Computed values

optB88-vdW//rev-vdW-DF2 gives the elementary step CH₃F* + * → CH₃* + F* on θ-CuAl₂(001) with Al termination (remark: the same calculation in rev-vdW-DF2 missed its lab check; a structure isn't fully relaxed) an activation barrier relative to the adsorbed reactant of 0.33 eV and an energy of the activated complex relative to the reactant in the gas phase of 0.05 eV.
rev-vdW-DF2//r2SCAN+rVV10 predicts that the reaction Cu* + 2 HCl(g) + 2 N2H4(g) → CuCl2(N2H4)2(g) + H2(g) at the added Cu atom (originally bonded to 3 Cu) on Cu(111) with an adatom (1.37 nm² cell) (remark: not checked against measurements) has a total reaction energy per atom removed of -1.74 eV.
rev-vdW-DF2 gives SiCH₂CHCH₂ on the Ni/Si-terminated (111) surface of NiSi (remark: a pose that displaces a surface atom is lower) a Bader charge on the adsorbate (net) of -1.02 e, an adsorption-induced work function shift Δφ for a surface area of 1.16 nm² per adsorbate of -0.48 eV and a top harmonic vibrational frequency of the adsorbed species of 2990 cm⁻¹.
DFT-PBEsol gives cation-deficient wurtzite GaN with 4.17% of cation sites vacant to compensate Zr on 12.5% of cation sites (unstressed, disorder represented by a single Ga₄₀Zr₆N₄₈ quasirandom cell) (remark: not checked against measurements) a lattice constant a of 3.245 Å and a c of 5.168 Å.
ωB97M-V//ωB97X-D3(BJ) predicts that the gas-phase dissociation Al(acac)⁻ → Al⁻ + acac (acac: acetylacetonato) (remark: not checked against measurements) has an energy of dissociation at 0 K of 5.48 eV.
HSE06-D3(BJ)//r2SCAN+rVV10 predicts that the ligand transfer O* + NbF5 → O-NbF4* + F*, which hands F to a top Mg atom (originally bonded to 5 O) on (100)-oriented MgO with a clean surface (1.41 nm² surface cell) (remark: not checked against measurements; a higher saddle may lie on the way; a lower path may exist; the saddle may be that of another motion) has an intrinsic barrier from the adsorbed state of 2.70 eV, a transition-state energy relative to the separated reactants of -0.61 eV and a backward reaction barrier of 0.08 eV.
PBEsol + non-self-consistent spin-orbit coupling on rescaled r2SCAN geometries predicts that a free-standing (100) nanofilm (thickness 0.5 nm) of cubic Ta in Im3̄m, cubic (d = 3 ML, current parallel to [001], T = 300 K) (remark: not checked against measurements) has a ballistic electrical conductance per unit transverse length of 6.32 G₀/nm, a ballistic conductance per unit area of 0.995 ×10¹⁵ S/m², a ballistic G/A as a fraction of the bulk value of 0.534 and a conductivity normalised by its bulk value at the same constant τ of 0.426.
rev-vdW-DF2 gives SiBr₃Cl(a) → SiBr₃(a) + Cl(a) on the Si-terminated (101̄2) face of NbSi₂ (remark: this method missed its lab check; the path may rise further; only an estimate, as no saddle converged) an activation barrier relative to the adsorbed reactant of 0.36 eV and an energy of the activated complex relative to the reactant in the gas phase of -0.14 eV.
DD-RSH-CAM gives Asᵢ in hexagonal BN (remark: a lower state may be missing; this method missed its lab check) an E(+3/+2) - E_VBM of 0.85 eV, an E_CBM - E(+3/+2) of 5.88 eV, an E(+2/+1) - E_VBM of 1.38 eV, an E_CBM - E(+2/+1) of 5.35 eV, an E(+1/0) - E_VBM of 2.89 eV and an E_CBM - E(+1/0) of 3.84 eV.
DD-r2SCAN predicts that Irᵢ in m-HfO₂ (net magnetization 0 μB (q = +3), 1 μB (q = +2)) (remark: a lower electronic state was found; such barriers missed their lab check, and real ones can be far lower) has a Marcus electron-capture barrier, q = +3 of 0.45 eV.
scalar-relativistic r2SCAN gives an isolated neutral Be–Mn atom pair (lowest-energy electronic solution found) an energy difference ΔE between the second-lowest and lowest electronic configurations found at a separation of 1.5 Å of 0.85 eV, an energy difference ΔE between the second-lowest and lowest electronic configurations found at a separation of 1.6 Å of 0.60 eV, an energy difference ΔE between the second-lowest and lowest electronic configurations found at a separation of 1.8 Å of 0.07 eV, an energy difference ΔE between the second-lowest and lowest electronic configurations found at a separation of 2 Å of 0.50 eV and an energy difference ΔE between the second-lowest and lowest electronic configurations found at a separation of 2.2 Å of 0.34 eV.
RPBE on r2SCAN geometries gives Hf substituting for Ru at the unstable stacking fault for 1/3[11̄00] slip on (0001) in hexagonal Ru in P6₃/mmc, hexagonal (remark: not checked against measurements; the reference site may not be converged) a segregation energy at the site closest to the fault plane (negative = bound) of -0.628 eV.
r2SCAN+rVV10 predicts that HexSH adsorbed on W(110), with half a layer of O in threefold hollows (2×1) (undissociated, 0.88 molecules/nm²) (remark: at best metastable, as a reacted form is lower in r2SCAN+rVV10) has a shortest bond length between an S atom of the adsorbate and an W atom of the surface of 2.42 Å, a largest S-C bond length change, adsorbed minus free molecule of 0.018 Å and a largest S-H bond length change, adsorbed minus free molecule of 0.013 Å.
hybrid DFT (HSE06) gives aluminum- and gadolinium-doped Pca2_1 ZrO₂ with the two dopants on 3.12% and 3.12% of the cation sites respectively and 1.56% of the O sites vacant for charge compensation (at zero stress, single quasirandom Zr₃₀AlGdO₆₃ supercell without domain walls, tensor axes: 1 long axis, 3 along P (P = 0 in fluorite)) (remark: not checked against measurements) a piezoelectric charge coefficient (d33) of -1.8 pm/V, a piezoelectric charge coefficient (d31) of -5.4 pm/V, a piezoelectric charge coefficient (d32) of -2.0 pm/V, a piezoelectric charge coefficient (d15) of -4.5 pm/V, a piezoelectric charge coefficient (d24) of 9.5 pm/V and a substrate-clamped piezoelectric response d33,f along c of -3.75 pm/V.
r2SCAN+rVV10 gives Lu-doped zinc-blende GaN (25% of cations replaced) (unstressed, disorder represented by a single Ga₃₆Lu₁₂N₄₈ quasirandom cell) (remark: not checked against measurements) a lattice constant a of 4.640 Å.
DFT (r2SCAN) predicts that an In atom (neighbours O at 2.12, 2.17, 2.19 and 2.22 Å; H at 1.83 Å; nearest metal In at 3.13 Å; 1.83 Å from the defect) at an O vacancy holding one H (charge +1; as H on metal; the missing O was bonded to 3 In; nearest metals In at 2.1 Å, In at 2.3 Å, In at 3.1 Å, In at 3.7 Å and In at 3.9 Å) in amorphous form of In₂O₃ (remark: not checked against measurements; a learned potential made the glass; includes a lasting rearrangement of the glass; without the cell's charged background, about 0.2 eV higher per unit of positive charge; with the core hole its sign may differ) has an initial-state In 1s core-level binding energy shift relative to the In average in the defect-free film of 0.72 eV and an initial-state In 1s core-level shift (CLS) from the same atom's binding energy in the pristine structure of 0.33 eV.
DFT (LDA) predicts that wurtzite AlN doped with 27.1% Sc on the cation sites ((0001) growth plane, 0% biaxial strain, disorder represented by a single quasi-random Al₃₅Sc₁₃N₄₈ supercell) (remark: not checked against measurements) has an ε_11^S (static, ⊥ c) of 9.49 and a static dielectric constant along c at fixed strain of 12.70.
r2SCAN + Boltzmann transport with a constant mean free path predicts that tetragonal Ta₅As₄ in I4/m, tetragonal (crystal structure from r2SCAN) (remark: this method missed its lab check; so anisotropic that a polycrystal's value can lie far from the mean) has an ordinary Hall coefficient R_0 at 295 K in a weak field parallel to a (negative for electron-like carriers) of 1.70 ×10⁻¹⁰ m³/C, a R_H (ordinary, B → 0, B ∥ c, T = 295 K, negative if electron-like) of -27.4 ×10⁻¹⁰ m³/C and an orientation-averaged normal Hall coefficient at 295 K (low field, negative for n-type conduction) of -7.99 ×10⁻¹⁰ m³/C.
r2SCAN+rVV10//rev-vdW-DF2 gives the reaction CH₃CCCCH₂* → CH₂CCCCH₂* + H* on Ru/Si-terminated CsCl-type RuSi(110) (remark: the same calculation in rev-vdW-DF2 missed its lab check) an activation barrier relative to the adsorbed reactant of 0.78 eV.
r2SCAN+rVV10//rev-vdW-DF2 gives the (101) face of tetragonal Al₃Zr in I4/mmm, tetragonal (outer planes as cut: Al/Al/Al/Al at depths of 0.0/0.5/1.0/1.5 Å, number 1 by rising energy of 2 such terminations, which differ deeper down, axes: 4.0 × 4.0 × 17.3 Å) (remark: not checked against measurements) an electron work function of 4.73 eV. When Al3Zr (phase not stated) is measured, the work function is 3.31 eV (1400 K, approximate).
DD-PBE0 predicts that a substitutional nitrogen impurity (N_O) in amorphous In-Ga-Zn-O of composition In:Ga:Zn = 2:3:1 (on a threefold O site with Ga (1.84, 1.85 Å) and In (2.16 Å) neighbors in the defect-free host, Fermi energy at the conduction band edge, with respect to ½N₂ and ½O₂) (remark: a learned potential made the glass; not checked against measurements, and a related check on crystals missed; a single hole may be bound too weakly; one site in one model) has an E_f (q = 0) of 4.63 eV.
rev-vdW-DF2 gives SiCl₃I(a) → SiCl₃(a) + I(a) on the Si-terminated (110) face of Mo₃Si (remark: this method missed its lab check; an adsorbed state has a lower form, perhaps behind a barrier; DFT didn't follow the whole path) an activation barrier relative to the adsorbed reactant of 0.09 eV.
harmonic transition-state theory on rev-vdW-DF2 gives the formation of AlCl₂* and Cl* from AlCl₃* on the Al/Ni-terminated NiAl(110) slab with Al preadsorbed at an areal density of 12.8 nm⁻² (surface cell area 0.94 nm²) (remark: this method missed its lab check on clean surfaces' barriers; the barrier may be too high, as the path starts above the reactants' lowest state; the surface itself rearranges; may be too fast, as any rise to the separated fragments isn't counted) a lg(k_fwd/s⁻¹) at 200 °C of 7.5, a lg(k_fwd/s⁻¹) at 300 °C of 8.5, a lg(k_fwd/s⁻¹) at 400 °C of 9.1 and a log10 of the reactive sticking coefficient at 300 °C of 0.0.
r2SCAN+rVV10//rev-vdW-DF2 gives the reaction 4/3 AlH3(N(CH3)3)(g) + 2 MoOCl3(g) → Mo(s) + MoO2Cl2(g) + 4/3 AlCl3(g) + 4/3 N(CH3)3(g) + 2 H2(g) (remark: this method missed its lab check, putting depositions too far uphill) a ΔE_el for the reaction of -3.50 eV, a reaction free energy ΔG(T = 200 °C, p_i = 1 bar for each gas) of -4.63 eV, a reaction free energy ΔG(T = 300 °C, p_i = 1 bar for each gas) of -4.85 eV and a reaction free energy ΔG(T = 400 °C, p_i = 1 bar for each gas) of -5.06 eV.